First-principles data

We ran r2SCAN on Pr4Mg5Ge6 [Cmc2_1] and found that its mean Bader atomic volume of praseodymium is 22.9 Å^3, its mean Bader atomic volume of magnesium is 7.2 Å^3 and its mean Bader atomic volume of germanium is 38.6 Å^3.
We ran r2SCAN on SrLa2S2F4 [I4/mmm] and found that its effective hole mass parallel to the ab plane is 0.53 mₑ.
We ran r2SCAN on La4AgGa2 [R-3m] and found that its minimum lanthanum–gallium bond distance d_min is 3.14 angstrom and its minimum lanthanum–silver bond distance d_min is 3.27 angstrom.
When Ca2RhCuGa [Imm2] is calculated with r2SCAN, the mean Bader atomic volume of calcium is 14.6 Å^3, the mean Bader atomic volume of rhodium is 28.5 Å^3, the mean Bader atomic volume of copper is 21.7 Å^3 and the mean Bader atomic volume of gallium is 23.2 Å^3.
We ran r²SCAN + SOC on Cs2CuICl6 [I4/mmm] and found that its valence-band spin-splitting energy is 0.00 meV, its valence-band spin-splitting strength αv is 0.00 eV Å, its CB spin splitting is 0.00 meV and its conduction-band spin-splitting coefficient α is 0.00 eV Å.
We ran r2SCAN on Ca5MgS6 [C2/m] and found that its r²SCAN bandgap excluding SOC is 2.93 eV.
When Y4RhCu3 [Pmm2] is calculated with r2SCAN, the hyperbolic window width is 0.00 eV and the mean interband ε″ (800–2500 nm) is 40.
When AgHfO(PO4) [C2/c] is calculated with r²SCAN shifted to the HSE06 gap, the refractive index in the long-wavelength limit is 1.83, the electronic contribution to the dielectric constant is 3.34, the 589 nm refractive index is 1.85, the birefringence Δn at long wavelengths is 0.101, the double refraction for 589 nm light is 0.109 and the Abbe value is 47.
When Cs2IF [P4/nmm] is calculated with r²SCAN+rVV10 shifted to the HSE06 gap, the refractive index in the long-wavelength limit is 1.67, the electronic contribution to the dielectric constant is 2.78, the 589 nm refractive index is 1.70, the birefringence Δn at long wavelengths is 0.011, the double refraction for 589 nm light is 0.013 and the Abbe value is 33.
We ran r2SCAN on Y3Ag2In9 [Immm] and found that its imaginary part of the dielectric constant due to interband transitions at 0.5 eV is 71, its imaginary part of the dielectric constant due to interband transitions at 0.75 eV is 48, its imaginary part of the dielectric constant due to interband transitions at 1 eV is 44, its imaginary part of the dielectric constant due to interband transitions at 1.25 eV is 34, its imaginary part of the dielectric constant due to interband transitions at 1.5 eV is 34 and its imaginary part of the dielectric constant due to interband transitions at 2 eV is 26.
We ran r2SCAN on beta-AuSe [C2/m] and found that its maximum ρλ over the transport axes is 383 ×10⁻¹⁶ Ω m².
We ran r2SCAN on Rh4PtIn5 [P4/mmm] and found that its mean Bader effective charge QB of Rh is -0.69 e, its mean Bader effective charge QB of Pt is -0.90 e and its mean Bader effective charge QB of In is 0.73 e.